| Crystal | System | Method | Remark | Electron injection barrier shift (positive = EWF increase) [eV] |
|---|---|---|---|---|
| C at the position of one O atom in amorphous HfO<sub>2</sub> between Ru(0001) electrodes | distance to the outermost electrode plane 1.3 Å, interface 1, neighbours: 3 Hf, 1 Ru, sheet density 10.5×10¹³ cm⁻² | r²SCAN | one site in one model; the defect moves or rebonds away from this site; includes another atom's leaving its site; includes a wider rearrangement of the stack; only its sign was checked against measurements | 0.12 |